{"compound": "strontium manganese oxide (Sr3Mn2O6)", "space_group": "I4/mmm", "method": "r²SCAN+U", "electron DOS effective mass [m₀]": 2.5, "effective density of states at the conduction band edge at room temperature [cm⁻³]": 9.7e+19, "energy offset of the next same-spin conduction band [eV]": 0.02, "hole effective mass mp* [m₀]": 3.6, "mdh* [m₀]": 12, "valence-band effective DOS at room temperature [cm⁻³]": 1.1e+21}
{"compound": "Sm(IO3)3", "space_group": "P2_1/c", "method": "r²SCAN", "electron DOS effective mass [m₀]": 7.2, "effective density of states at the conduction band edge at room temperature [cm⁻³]": 4.9e+20, "gap to the next-higher conduction band [eV]": 0.00, "hole effective mass mp* [m₀]": 4.1, "mdh* [m₀]": 4.0, "valence-band effective DOS at room temperature [cm⁻³]": 2e+20}
{"compound": "Cs3K2P4", "space_group": "C2/m", "method": "r²SCAN+rVV10", "electron DOS effective mass [m₀]": 1.6, "effective density of states at the conduction band edge at room temperature [cm⁻³]": 5.2e+19, "energy offset of the next same-spin conduction band [eV]": 0.60, "hole effective mass mp* [m₀]": 2.4, "mdh* [m₀]": 4.5, "valence-band effective DOS at room temperature [cm⁻³]": 2.4e+20}
{"compound": "barium europium bromide (Ba3EuBr8)", "space_group": "I4/mmm", "method": "r²SCAN+rVV10", "electron DOS effective mass [m₀]": 0.42, "effective density of states at the conduction band edge at room temperature [cm⁻³]": 6.9e+18, "energy offset of the next same-spin conduction band [eV]": 0.36, "separation between the spin-up and spin-down conduction band minima [eV]": 0.12, "mdh* [m₀]": 17, "valence-band effective DOS at room temperature [cm⁻³]": 1.8e+21}
{"compound": "Ca3V2Si3O12", "space_group": "P-1", "method": "r²SCAN+U", "electron DOS effective mass [m₀]": 6.0, "effective density of states at the conduction band edge at room temperature [cm⁻³]": 3.7e+20, "energy offset of the next same-spin conduction band [eV]": 0.00, "separation between the spin-up and spin-down conduction band minima [eV]": 1.28, "hole effective mass mp* [m₀]": 8.0, "mdh* [m₀]": 3.5}
{"compound": "As2S3", "space_group": "R-3m", "method": "r²SCAN+rVV10", "electron DOS effective mass [m₀]": 0.52, "effective density of states at the conduction band edge at room temperature [cm⁻³]": 9.4e+18, "gap to the next-higher conduction band [eV]": 0.18, "hole effective mass mp* [m₀]": 0.56, "mdh* [m₀]": 2.5, "valence-band effective DOS at room temperature [cm⁻³]": 9.7e+19}
{"compound": "C10H9N3OS", "space_group": "P-1", "method": "r²SCAN+rVV10", "electron DOS effective mass [m₀]": 12, "effective density of states at the conduction band edge at room temperature [cm⁻³]": 1.1e+21, "gap to the next-higher conduction band [eV]": 0.01, "hole effective mass mp* [m₀]": 8.8, "mdh* [m₀]": 9.6, "valence-band effective DOS at room temperature [cm⁻³]": 7.5e+20}
{"compound": "AuIn2S3Cl", "space_group": "R-3m", "method": "r²SCAN", "electron DOS effective mass [m₀]": 0.13, "effective density of states at the conduction band edge at room temperature [cm⁻³]": 1.2e+18, "gap to the next-higher conduction band [eV]": 0.70, "hole effective mass mp* [m₀]": 1.2, "mdh* [m₀]": 9.0, "valence-band effective DOS at room temperature [cm⁻³]": 6.8e+20}
{"compound": "Gd5O4(TeO3)2Br3", "space_group": "C2/m", "method": "r²SCAN", "electron DOS effective mass [m₀]": 3.1, "effective density of states at the conduction band edge at room temperature [cm⁻³]": 1.4e+20, "energy offset of the next same-spin conduction band [eV]": 0.04, "hole effective mass mp* [m₀]": 3.4, "mdh* [m₀]": 5.2, "valence-band effective DOS at room temperature [cm⁻³]": 3e+20}
{"compound": "Y2ScCrS6", "space_group": "P21/c", "method": "r²SCAN", "electron DOS effective mass [m₀]": 3.8, "effective density of states at the conduction band edge at room temperature [cm⁻³]": 1.8e+20, "energy offset of the next same-spin conduction band [eV]": 0.00, "hole effective mass mp* [m₀]": 0.76, "mdh* [m₀]": 1.1, "valence-band effective DOS at room temperature [cm⁻³]": 3e+19}
{"compound": "osmium beryllium silicide (OsBeSi)", "space_group": "I4mm", "method": "r²SCAN", "electron DOS effective mass [m₀]": 1.4, "effective density of states at the conduction band edge at room temperature [cm⁻³]": 4.1e+19, "gap to the next-higher conduction band [eV]": 2.27, "hole effective mass mp* [m₀]": 0.31, "mdh* [m₀]": 0.86, "valence-band effective DOS at room temperature [cm⁻³]": 2e+19}
{"compound": "yttrium aluminum sulfide (YAlS3)", "space_group": "R-3", "method": "r²SCAN", "electron DOS effective mass [m₀]": 4.5, "effective density of states at the conduction band edge at room temperature [cm⁻³]": 2.4e+20, "gap to the next-higher conduction band [eV]": 0.35, "hole effective mass mp* [m₀]": 0.96, "mdh* [m₀]": 1.9, "valence-band effective DOS at room temperature [cm⁻³]": 6.5e+19}
{"compound": "GaNb4Te6Se2", "space_group": "Imm2", "method": "r²SCAN+rVV10", "electron DOS effective mass [m₀]": 0.65, "effective density of states at the conduction band edge at room temperature [cm⁻³]": 1.3e+19, "energy offset of the next same-spin conduction band [eV]": 0.40, "separation between the spin-up and spin-down conduction band minima [eV]": 0.10, "hole effective mass mp* [m₀]": 2.3, "mdh* [m₀]": 2.1}
{"compound": "C16H18Cl2O2Sn", "space_group": "P-1", "method": "r²SCAN+rVV10", "electron DOS effective mass [m₀]": 3.5, "effective density of states at the conduction band edge at room temperature [cm⁻³]": 1.6e+20, "gap to the next-higher conduction band [eV]": 0.00, "hole effective mass mp* [m₀]": 12, "mdh* [m₀]": 7.0, "valence-band effective DOS at room temperature [cm⁻³]": 4.6e+20}
{"compound": "potassium strontium scandium bromide (KSrScBr6)", "space_group": "P-31c", "method": "r²SCAN+rVV10", "electron DOS effective mass [m₀]": 25, "effective density of states at the conduction band edge at room temperature [cm⁻³]": 3.2e+21, "gap to the next-higher conduction band [eV]": 0.00, "hole effective mass mp* [m₀]": 3.6, "mdh* [m₀]": 7.1, "valence-band effective DOS at room temperature [cm⁻³]": 4.7e+20}
{"compound": "AgBe4SbO7", "space_group": "P6_3mc", "method": "r²SCAN", "electron DOS effective mass [m₀]": 0.39, "effective density of states at the conduction band edge at room temperature [cm⁻³]": 6e+18, "gap to the next-higher conduction band [eV]": 0.67, "hole effective mass mp* [m₀]": 3.1, "mdh* [m₀]": 20, "valence-band effective DOS at room temperature [cm⁻³]": 2.2e+21}
{"compound": "Ce2H2ICl3", "space_group": "P3m1", "method": "r²SCAN+rVV10", "electron DOS effective mass [m₀]": 16, "effective density of states at the conduction band edge at room temperature [cm⁻³]": 1.6e+21, "energy offset of the next same-spin conduction band [eV]": 0.00, "separation between the spin-up and spin-down conduction band minima [eV]": 0.83, "mdh* [m₀]": 11, "valence-band effective DOS at room temperature [cm⁻³]": 9.7e+20}
{"compound": "Ba2BiAlO6", "space_group": "R-3m", "method": "r²SCAN", "electron DOS effective mass [m₀]": 0.34, "effective density of states at the conduction band edge at room temperature [cm⁻³]": 4.9e+18, "gap to the next-higher conduction band [eV]": 1.08, "hole effective mass mp* [m₀]": 2.9, "mdh* [m₀]": 2.5, "valence-band effective DOS at room temperature [cm⁻³]": 9.7e+19}
{"compound": "calcium yttrium vanadium oxide (CaYV2O6)", "space_group": "P2_1", "method": "r²SCAN+U", "electron DOS effective mass [m₀]": 10, "effective density of states at the conduction band edge at room temperature [cm⁻³]": 8.5e+20, "energy offset of the next same-spin conduction band [eV]": 0.04, "hole effective mass mp* [m₀]": 6.3, "mdh* [m₀]": 11, "valence-band effective DOS at room temperature [cm⁻³]": 9e+20}
{"compound": "cesium beryllium gold sulfide (CsBeAuS2)", "space_group": "Cmme", "method": "r²SCAN+rVV10", "electron DOS effective mass [m₀]": 0.57, "effective density of states at the conduction band edge at room temperature [cm⁻³]": 1.1e+19, "gap to the next-higher conduction band [eV]": 0.02, "hole effective mass mp* [m₀]": 0.27, "mdh* [m₀]": 1.2, "valence-band effective DOS at room temperature [cm⁻³]": 3.5e+19}
{"compound": "GeI2", "space_group": "R-3m", "method": "r²SCAN+rVV10", "electron DOS effective mass [m₀]": 0.46, "effective density of states at the conduction band edge at room temperature [cm⁻³]": 7.8e+18, "gap to the next-higher conduction band [eV]": 0.41, "hole effective mass mp* [m₀]": 1.2, "mdh* [m₀]": 3.3, "valence-band effective DOS at room temperature [cm⁻³]": 1.5e+20}
{"compound": "LiNpBr4", "space_group": "Imma", "method": "r²SCAN+rVV10", "electron DOS effective mass [m₀]": 31, "effective density of states at the conduction band edge at room temperature [cm⁻³]": 4.3e+21, "energy offset of the next same-spin conduction band [eV]": 0.00, "hole effective mass mp* [m₀]": 22, "mdh* [m₀]": 16, "valence-band effective DOS at room temperature [cm⁻³]": 1.6e+21}
{"compound": "iron chromium selenide (FeCr2Se4)", "space_group": "C2/m", "method": "r²SCAN", "electron DOS effective mass [m₀]": 12, "effective density of states at the conduction band edge at room temperature [cm⁻³]": 1e+21, "energy offset of the next same-spin conduction band [eV]": 0.00, "hole effective mass mp* [m₀]": 1.4, "mdh* [m₀]": 3.4, "valence-band effective DOS at room temperature [cm⁻³]": 1.6e+20}
{"compound": "silver nickel vanadium sulfide (Ag2NiVS4)", "space_group": "P-42m", "method": "r²SCAN", "electron DOS effective mass [m₀]": 14, "effective density of states at the conduction band edge at room temperature [cm⁻³]": 1.3e+21, "energy offset of the next same-spin conduction band [eV]": 0.00, "hole effective mass mp* [m₀]": 0.80, "mdh* [m₀]": 0.84, "valence-band effective DOS at room temperature [cm⁻³]": 1.9e+19}
{"compound": "CaCu(SeO3)2", "space_group": "C2/c", "method": "r²SCAN", "electron DOS effective mass [m₀]": 21, "effective density of states at the conduction band edge at room temperature [cm⁻³]": 2.4e+21, "energy offset of the next same-spin conduction band [eV]": 0.00, "hole effective mass mp* [m₀]": 44, "mdh* [m₀]": 15, "valence-band effective DOS at room temperature [cm⁻³]": 1.5e+21}
{"compound": "thallium cobalt zirconium sulfide (TlCoZrS3)", "space_group": "P2_1/m", "method": "r²SCAN", "electron DOS effective mass [m₀]": 1.1, "effective density of states at the conduction band edge at room temperature [cm⁻³]": 3e+19, "energy offset of the next same-spin conduction band [eV]": 0.00, "hole effective mass mp* [m₀]": 5.4, "mdh* [m₀]": 9.3, "valence-band effective DOS at room temperature [cm⁻³]": 7.1e+20}
{"compound": "LiSr2NTe", "space_group": "P4/mmm", "method": "r²SCAN", "electron DOS effective mass [m₀]": 0.26, "effective density of states at the conduction band edge at room temperature [cm⁻³]": 3.4e+18, "gap to the next-higher conduction band [eV]": 1.01, "hole effective mass mp* [m₀]": 0.85, "mdh* [m₀]": 3.6, "valence-band effective DOS at room temperature [cm⁻³]": 1.7e+20}
{"compound": "CsNa2SbCl6", "space_group": "R3", "method": "r²SCAN+rVV10", "electron DOS effective mass [m₀]": 2.3, "effective density of states at the conduction band edge at room temperature [cm⁻³]": 8.9e+19, "gap to the next-higher conduction band [eV]": 0.16, "hole effective mass mp* [m₀]": 18, "mdh* [m₀]": 20, "valence-band effective DOS at room temperature [cm⁻³]": 2.2e+21}
{"compound": "Sr3MoO6", "space_group": "R-3", "method": "r²SCAN", "electron DOS effective mass [m₀]": 4.0, "effective density of states at the conduction band edge at room temperature [cm⁻³]": 2e+20, "gap to the next-higher conduction band [eV]": 0.08, "hole effective mass mp* [m₀]": 5.9, "mdh* [m₀]": 15, "valence-band effective DOS at room temperature [cm⁻³]": 1.4e+21}
{"compound": "YSiBO5", "space_group": "P3_121", "method": "r²SCAN", "electron DOS effective mass [m₀]": 2.9, "effective density of states at the conduction band edge at room temperature [cm⁻³]": 1.2e+20, "gap to the next-higher conduction band [eV]": 0.00, "hole effective mass mp* [m₀]": 1.4, "mdh* [m₀]": 2.9, "valence-band effective DOS at room temperature [cm⁻³]": 1.3e+20}
{"compound": "cesium thallium neptunium oxide (Cs2Tl3NpO6)", "space_group": "C2/m", "method": "r²SCAN", "electron DOS effective mass [m₀]": 36, "effective density of states at the conduction band edge at room temperature [cm⁻³]": 5.5e+21, "gap to the next-higher conduction band [eV]": 0.67, "hole effective mass mp* [m₀]": 1.4, "mdh* [m₀]": 1.6, "valence-band effective DOS at room temperature [cm⁻³]": 5.3e+19}
{"compound": "Cs3AcSb2O8", "space_group": "P-3m1", "method": "r²SCAN", "electron DOS effective mass [m₀]": 0.48, "effective density of states at the conduction band edge at room temperature [cm⁻³]": 8.2e+18, "gap to the next-higher conduction band [eV]": 1.15, "hole effective mass mp* [m₀]": 7.8, "mdh* [m₀]": 12, "valence-band effective DOS at room temperature [cm⁻³]": 9.9e+20}